Calculated properties

compound, space group, functional, phonon contribution to the entropy (T = 50 K) [J/(mol K)]
O1-NiO2, P-3m1, r2SCAN+U+rVV10, 1.5